Computed values

gas-phase elimination of atomic chlorine from MoCl(CO)3⁺ yielding Mo(CO)3⁺ | ωB97M-V//ωB97X-D3(BJ) (remark: not checked against measurements) | ΔE of dissociation at 0 K 3.35 eV
free-standing (112) slab of tetragonal (P42/nmc) HfO2 with 8 cation layers, Miller indices referred to a 3.6 × 3.6 × 5.2 Å cell, 1 HF adsorbed per 36 Å² surface cell on each side | r2SCAN+rVV10 (remark: not checked against measurements; it may have no barrier to the lower form; only metastable) | average bond length of surface F bonded to 1 cation 1.93 angstrom | average Bader charge q(F) at surface sites with 1 nearest-neighbour cation -0.72 e | avg. bond length of surface O (CN = 3) 2.08 angstrom | mean QTAIM charge of surface O with 3 nearest-neighbour cations -1.30 e | mean cation–OH bond distance for 1-fold coordinated OH at the surface 1.91 angstrom | avg. OH Bader charge (at the surface, bound to 1 cation) -0.59 e
non-crystalline Ga-Zn oxide of metal composition Ga:Zn = 1:2, O atom (bonded to 1 Ga and 3 Zn; 3.15 Å from the defect) at an O vacancy (charge 0; the missing O was bonded to 2 Ga and 1 Zn; nearest metals Ga at 1.6 Å, Ga at 1.6 Å, Zn at 2.9 Å, Zn at 3.4 Å and Zn at 3.4 Å) | DFT (r2SCAN) (remark: not checked against measurements; a learned potential made the glass; includes a lasting rearrangement of the glass; with the core hole its sign may differ) | O 1s binding energy shift in the initial-state approximation, relative to the O mean in the pristine film 0.50 eV | initial-state ΔBE(O 1s) vs. the same atom without the defect -0.17 eV
amorphous SiBCN with 8% H (modelled as Si28B24N54C8H10), reaction B-N + H2 → B-H + H-N of one molecule with one B-N bond, at one 1.46 Å bond picked as typical, with the attacked B bonded to 2 N and 1 C, and the leaving N to 2 B and 1 Si at angles of 113° and 137° to the bond, with the molecule beside it, before it reacts | r2SCAN+rVV10 (remark: the glass is a bond-switching model) | distance of the departing nitrogen atom from the attacked boron atom 1.46 angstrom | distance between the attacked B and the attacking H of the molecule 5.90 angstrom | interatomic distance between the reacting molecule's attacking H and the migrating H 0.75 angstrom | r(leaving N···transferred H) 6.47 angstrom
oxygen vacancy near the a-Al2O3/a-In3GaZn2O8 interface, 1.7 Å into the amorphous In3GaZn2O8 from interface 2, total charge 0, reaction: the O vacancy + H2 → 2 H on its cations | RPBE (remark: one path at one site in one model; an end point may not be fully relaxed; not checked against measurements) | EIS relative to neutral site + H2(g) 0.92 eV | ΔETS vs. neutral site + H2(g) 2.31 eV | relative energy of the final state (zero: separated neutral site and H2 gas molecule) 1.28 eV
amorphous In-Ga-Zn-O (In:Ga:Zn = 2:1:2), O atom (bonded to 2 In and 1 Zn; 3.93 Å from the defect) at interstitial H (charge -1; as a hydroxyl; nearest metals Zn at 2.4 Å, In at 2.5 Å, Zn at 2.7 Å, Zn at 2.7 Å and In at 2.9 Å) | HSE06 on r2SCAN geometries (remark: such values missed their lab check; a learned potential made the glass; metals trap two of the electrons, and in HSE06 such forms are almost never as stable as charge +1; includes a lasting rearrangement of the glass) | oxygen-17 quadrupolar coupling C_Q 6.58 MHz
a single Cu adatom at a B step (with a triangular microfacet), with In in every second site of its edge, of Cu(111) | DFT-PBEsol (remark: the adatom is metastable, as it's lower once it enters or rearranges the surface; the added element's arrangement is assumed) | step attachment energy at the ascending step edge, relative to the terrace (negative if bound to the step) -0.636 eV
the reaction CHCH2OH* → CCH2OH* + H* on Co(0001) | harmonic transition-state theory on optB88-vdW//rev-vdW-DF2 (remark: the same calculation in rev-vdW-DF2 missed its lab check on barriers) | log10 of the forward rate constant in s⁻¹ at 200 °C 11.4 | log10 of the forward rate constant in s⁻¹ at 300 °C 11.8 | log10 of the forward rate constant in s⁻¹ at 400 °C 12.1 | log₁₀(k_−1/s⁻¹), reverse step, per site with θ = 1 for each reacting adsorbate, T = 300 °C 7.7
β-Si3N4(0001) with 6.0 Si-H and 6.0 NH per nm², recoil ejection of NH from the surface, single 11.21 eV recoil event, entire NH fragment knocked perpendicularly away from the surface, initially held by 2 N–Si bonds with its N atom 1.22 Å lower than the highest atom, lateral cell area 1.50 nm², 0 K | r2SCAN molecular dynamics | net rise of the NH over the first 80.44 fs 3.50 angstrom | net rise of the NH over the first 106.24 fs 4.00 angstrom
gas-phase DEA channel GeF(OH)3 + e⁻ → GeF(OH)2 + OH⁻ | CCSD(T)//ωB97X-D3(BJ) (remark: not checked against measurements) | Eth (thermochemical, 0 K) 2.81 eV
amorphous Al2O3 surface with an OH density of 7.2 nm⁻², MoCl5 adsorbed on a full inhibitor layer of aniline (bound by aniline + OH* → C6H6N* + H2O; 4.5 per nm²), supercell area 1.11 nm², p_gas = 10 Pa | transition-state theory on rev-vdW-DF2//r2SCAN+rVV10 (remark: not checked against measurements; one patch of a glass that a learned potential made; the slab has a lower form; with estimated vibrations) | base-10 logarithm of the equilibrium fractional coverage of the intact adsorbate at 400 °C, without reactions -9.3
Rh2 Si1 in Pnma, single-crystalline, (011) top surface, in-plane current with I ⟂ [100], specularity parameter p = 0 at all surfaces | r2SCAN + a Boltzmann size-effect model (remark: not checked against measurements; its bulk resistivity comes from a calculation that missed its lab check) | electrical resistivity as a 5 nm thin film at 295 K 60.4 μΩ-cm | electrical resistivity as a 10 nm thin film at 295 K 53.3 μΩ-cm | electrical resistivity as a 20 nm thin film at 295 K 50.0 μΩ-cm
wurtzite GaN in P63mc, Zr on Ga's site, charge +1 | DFT (r2SCAN) | Zr–N interatomic distance (3 closest N neighbours) 2.05 angstrom | k_stretch(Zr–N) for the 3 nearest N atoms 13.7 eV/Å² | d(Zr–N) for the 4th nearest N atom 2.06 angstrom | bond-stretching force constant k between Zr and its 4th closest N atom 12.5 eV/Å²
gaseous WMe, name: methyltungsten | ωB97M-V//ωB97X-D3(BJ) | tungsten 5d content of the orbital vacated by vertical electron removal 93 % | RMS radius of the orbital vacated by vertical ionization 1.4 angstrom
pristine rhodium (111) substrate, surface Rh atom (bonded to 9 Rh, and to Cl and Mo of the adsorbate; 0.1 Å above the adsorbate-free surface's top heavy atom) beside intact adsorbed MoO2Cl2, at a coverage of 1.01/nm² | r2SCAN on r2SCAN+rVV10 geometries (remark: at best metastable, as a reacted form is lower) | Bader charge on Rh in the ground state -0.05 e | QTAIM charge of Rh in the presence of the core hole, including the hole's charge -0.15 e
amorphous SiOCN with 11% H (modelled as Si40O40N18C10H14), reaction Si-N + HF → Si-F + H-N of one molecule with one Si-N bond, at one 1.73 Å bond picked for a low transition state, with the attacked Si bonded to 2 O, 1 N and 1 C, and the leaving N to 3 Si at angles of 107° and 135° to the bond | PBE0-D3(BJ) on r2SCAN+rVV10 geometries (remark: the glass is a bond-switching model) | calculated HOMO–LUMO gap at Γ of the initial molecule-free cell 6.67 eV | calculated reactant-state energy gap of the cell at the Gamma point (molecule alongside) 6.70 eV